Calculated properties

[r²SCAN on r²SCAN+rVV10 geometries] unsupported 6-cation-layer slab model of the brookite TiO₂ (100) surface, indexed on a 9.2 × 5.4 × 5.1 Å cell, in-plane lattice relaxed, with areas as cut, bare (remark: not checked against measurements; these methods wrongly put other TiO2 phases below rutile): energy relative to the bulk rutile (P42/mnm) phase = 282.7 meV per cation, energy of the crystal that it was cut from relative to the bulk rutile (P42/mnm) phase = -28.7 meV per cation
[PBEsol] tetragonal LuZn₁₂ (I4/mmm), r2SCAN structure: mean Fermi velocity = 10.6 ×10⁵ m/s
[r²SCAN+rVV10] adsorbed NH₃ on clean TiN(100), coverage 0.86 per nm², intact (remark: the program warned about an electronic state): shortest bond from adsorbate N to surface Ti = 2.28 Å, largest change in N-H bond length on adsorption = 0.002 Å
[r2SCAN] amorphous Ga2O3, O atom (bonded to 3 Ga; 3.54 Å from the defect) (the lower in coupling of 2 such) at interstitial H (charge +1; as a hydroxyl; nearest metals Ga at 2.4 Å, Ga at 2.5 Å, Ga at 2.8 Å, Ga at 3.3 Å and Ga at 3.3 Å) (remark: such values missed their lab check; a learned potential made the glass; includes a lasting rearrangement of the glass): quadrupole coupling C_Q of ¹⁷O = 3.61 MHz, field-gradient asymmetry η = 0.87
[harmonic transition-state theory on r²SCAN+rVV10//rev-vdW-DF2] elementary step O₂* → 2O* on Ir(111) with an O precoverage of 5.8 × 10¹⁴ atoms/cm², 1.03 nm² cell (remark: the same calculation in rev-vdW-DF2 missed its lab check on clean surfaces' barriers; any barrier to entering the layer is left out): log10 of the reaction probability per collision from the gas (300 °C, if the layer doesn't block it) = 0.0
[r2SCAN] α-quartz SiO₂ (P3₂21), defect pair of gallium incorporated on the silicon sublattice and arsenic incorporated on the silicon sublattice, charge 0 (remark: such values missed their lab check): initial-state Si 2p binding-energy shift from the perfect crystal (one atom 4.4 Å from the defect's centre) = -0.60 eV, initial-state O 1s binding-energy shift from the perfect crystal (one atom 4.6 Å from the defect's centre) = -0.21 eV
[r2SCAN] F on O's site in amorphous InGaZnO4 (cooled at 270 K/ps), at an O site originally bonded to Ga at 1.88 Å, Ga at 1.91 Å, Zn at 2.09 Å, In at 2.28 Å, Fermi level at the conduction band minimum, against ½F2 and ½O2 (remark: a learned potential made the glass; not checked against measurements; one site in one model; may include the glass's own relaxation): formation energy (charge +1) = -0.78 eV
[PBE0-D3(BJ)] gaseous LaCl3(NHMe2): La-Cl distance (centre to ligand) = 2.615 Å, La-N distance (centre to ligand) = 2.578 Å, intrinsic atomic orbital charge on the central La = 1.12 e, Bader charge on the central La = 2.09 e
[RPBE] Σ37 (743)[-111] symmetric tilt grain boundary in CsCl-type NiAl (remark: not checked against measurements; a lower structure may exist; may depend on the cell's size): grain boundary energy = 0.800 J/m²
[HSE06 on r²SCAN+rVV10 geometries] polar orthorhombic (Pca21) ZrO2 with Ge on 6.25% of the cation sites, clamped to the polar phase's (001) plane at +2% biaxial strain, in its own lowest orientation, one quasi-random Zr30Ge2O64 cell (remark: not checked against measurements): energy relative to the polar Pca21 film = -12.7 meV per formula unit
[harmonic transition-state theory on rev-vdW-DF2] dissociation of adsorbed CH₂OH into adsorbed HCHO and an adsorbed H atom on Si-terminated PtSi(011) (axes b < a < c) (remark: this method missed its lab check on barriers): log10 of the forward rate constant in s⁻¹ (200 °C) = 4.4, log10 of the forward rate constant in s⁻¹ (300 °C) = 5.6, log10 of the forward rate constant in s⁻¹ (400 °C) = 6.5, log10 of the backward rate constant in s⁻¹ (300 °C, per site at unit coverages) = -1.4
[HSE06] sinoite (Si₂N₂O), defect pair of a vacancy on the oxygen sublattice and antisite nitrogen on the oxygen sublattice, charge +2, spin 1/2, about Cs symmetry, nucleus: N with 2 Si at 1.68 Å, part of the defect and with the most spin: net p spin on the atom (in its PAW sphere) = 0.517 electrons
[LC-ωPBE-D3(BJ)/SMD//B3LYP-D4] conversion of H₂O₂ and GeH₂(SiH₃)₂ to H₂O and GeH₂(SiH₃)(OSiH₃) in an aqueous medium, undissociated molecules at 1 mol/L in pure water, no explicit solvent (remark: checked against only a few measurements): Gibbs energy of reaction at 25 °C = -411.7 kJ/mol
[detailed balance with unit sticking on r²SCAN+rVV10//rev-vdW-DF2] CH₂CHCHCH₂ adsorbed on the Rh(211) surface (remark: the same calculation in rev-vdW-DF2 missed its lab check on binding energies; the slab's lower magnetic state isn't used): log10 of the desorption rate constant in s⁻¹ (200 °C) = -17.0, log10 of the desorption rate constant in s⁻¹ (300 °C) = -11.0, log10 of the desorption rate constant in s⁻¹ (400 °C) = -6.8
[r²SCAN molecular dynamics] bare Mo(110), one impact of a neutral 5 eV H atom, incident along the normal, on a line that passes 0.87 Å from Mo at the top and 0.84 Å from Mo 2.1 Å below the top, slab at 0 K, depths below the host's highest atom, negative above it (remark: the total energy wasn't well conserved; one trajectory, not a mean; leaves out the loss to the electrons, which may be larger): kinetic energy of the projectile (at 9.5 fs) = 5.94 eV, kinetic energy of the projectile (at 11.5 fs) = 3.88 eV, kinetic energy of the projectile (at 17.2 fs) = 5.90 eV, kinetic energy of the projectile (at 22.3 fs) = 6.77 eV, kinetic energy of the projectile (at 28 fs) = 5.16 eV, kinetic energy of the projectile (at 34.1 fs) = 4.77 eV
[ωB97X-D3(BJ)] gaseous TiCl3(OAc)⁺, doublet, cation of: (acetato)trichlorotitanium: largest Cl-Ti-O angle = 137 degrees, O-Ti-O angle = 67 degrees
[CCSD(T)//ωB97X-D3(BJ)] gas-phase dissociative electron attachment e⁻ + YCp → Y + Cp⁻ (remark: not checked against measurements; a ground state's spin is unsure; an atom's spin-orbit lowering may be too small): thermochemical threshold energy at 0 K = 2.45 eV
[r2SCAN] amorphous oxide of In and Zn in the atomic ratio 1:3, In atom (with a share of the trapped electrons; neighbours O at 2.08, 2.12, 2.22 and 2.33 Å; nearest metal In at 2.79 Å; 2.96 Å from the defect) at interstitial H (charge -1; as a hydroxyl; nearest metals Zn at 2.4 Å, Zn at 2.5 Å, Zn at 2.6 Å, Zn at 2.6 Å and Zn at 2.7 Å) (remark: such values missed their lab check, which had only other elements; a learned potential made the glass; it may ionize in a larger cell; metals trap two of the electrons, and in HSE06 such forms are almost never as stable as charge +1): quadrupole coupling C_Q of ¹¹⁵In = 183 MHz, field-gradient asymmetry η = 0.58
[HSE06] substitutional N at the O site in a-InGaZnO with In:Ga:Zn = 4:1:1, at an O site originally bonded to In at 2.11 Å, In at 2.11 Å, In at 2.11 Å (remark: a learned potential made the glass; not checked against measurements, and a related check on crystals missed; a single hole may be bound too weakly; one site in one model; may include the glass's own relaxation): effective correlation energy U = 0.46 eV
[RPBE] Mo monomer on Cu(111) with a quarter of the first-layer atoms replaced by Au (remark: not checked against measurements; the added element's arrangement is assumed): barrier for exchange with a surface atom = 0.806 eV
[PBE0-D3(BJ)//ωB97X-D3(BJ)] gas-phase dissociative electron attachment e⁻ + InH2(hmds) → InH2 + hmds⁻, hmds: bis(trimethylsilyl)amido (remark: not checked against measurements): thermochemical threshold energy at 0 K = 0.92 eV
[r2SCAN] wurtzite GaN with Zn on 8.33% of the cation sites and Hf on 8.33% of the cation sites, (0001) film at 0% biaxial strain, one quasi-random Ga40Zn4Hf4N48 cell (remark: not checked against measurements): static permittivity perpendicular to c (at fixed strain) = 10.19, static permittivity along c (at fixed strain) = 12.50
[B2GP-PLYP-D3(BJ)//ωB97X-D3(BJ)] gas-phase ion-pair formation e⁻ + 1,3-C4F6 → CF2CFCCF2⁺ + F⁻ + e⁻, parent molecule: hexafluoro-1,3-butadiene (remark: not checked against measurements): thermochemical threshold energy at 0 K = 9.52 eV
[RPBE//rev-vdW-DF2] scission of IrF* into Ir* and F* on an IrAl(110) surface exposing both Al and Ir: activation barrier from the adsorbed reactant = 1.16 eV
[r²SCAN+rVV10] free-standing porous h-BN monolayer (one six-atom ring missing, 6 edge atoms capped with one H each) interacting with a single HCl molecule, in its physisorption well: largest displacement of an atom of the sheet = 0.46 Å, net spin moment = 0.00 μB
[optB86b-vdW] AP-stacked bilayer PtS₂ along the sliding path from AbC AcB to AbC BaC, at -4% biaxial strain, sites lettered from the bottom, anions in capitals (remark: not checked against measurements; sensitive to the choice of valence shells): interlayer binding energy = 22.58 meV/Å², sliding barrier = 18.40 meV per unit cell, sliding barrier per area = 1.835 meV/Å², peak interlayer shear stress = 477 MPa
[ωB97X-D3(BJ)] gaseous Te(NH2), name: amidotellurium: harmonic wavenumber (mode 1 of 6 in ascending order) = 263 cm-1, harmonic wavenumber (mode 2 of 6 in ascending order) = 703 cm-1, harmonic wavenumber (mode 3 of 6 in ascending order) = 874 cm-1, harmonic wavenumber (mode 4 of 6 in ascending order) = 1574 cm-1, harmonic wavenumber (mode 5 of 6 in ascending order) = 3611 cm-1, harmonic wavenumber (mode 6 of 6 in ascending order) = 3730 cm-1
[LAK] orthorhombic Ba₂Cd₃Bi₄ (Cmce), r2SCAN structure, axes a < c < b (remark: without dispersion, so weakly bound layers or chains may lie too far apart): mean Fermi velocity = 6.50 ×10⁵ m/s
[PBEsol ΔSCF on r²SCAN+rVV10 geometries] bare Si(100) slab with p(2×2) dimer buckling, C atom (bonded to 3 H and C; one of 2 alike) of intact adsorbed HNEt2, coverage 0.85 per nm²: core-level C 1s binding energy (from the vacuum level of the adsorbate-free surface, calibrated to one measured line) = 290.58 eV
[r²SCAN+rVV10] hydroxylated m-HfO₂(001) with 7.6 bridging OH groups per nm², reaction O-H* + (O)2Hf(NEtMe)2* → (O)3Hf(NEtMe)* + HNEtMe (later ligand exchange; following O-H* + Hf(NEtMe)4 → O-Hf(NEtMe)3* + HNEtMe and then O-H* + O-Hf(NEtMe)3* → (O)2Hf(NEtMe)2* + HNEtMe; the grafted Hf is bonded to three O of the surface), 1.06 nm² cell: Bader charge of the reacting O atom at the transition state = -1.32 e, Bader charge of the reacting H atom at the transition state = 0.58 e, Bader charge of the reacting N atom at the transition state = -1.26 e
[LDA] perovskite SrHfO3 with 2 Ca for Sr in 8 formula units, one quasi-random cell, stress-free, space group P21/m, pseudocubic axes a ≤ b ≤ c, single domain at 0 K and fixed strain (remark: the same calculation in r2SCAN+rVV10 missed its lab check): mean static permittivity = 28.1, static permittivity along a = 31.3, static permittivity along b = 28.2, static permittivity along c = 24.8
[r2SCAN] beta-Si₃N₄ (P6₃/m), yttrium incorporated on the silicon sublattice (remark: this charge state isn't settled): Bader charge of the Y atom (defect charge +2) = 2.10 e, Bader charge of the Y atom (defect charge +1) = 2.08 e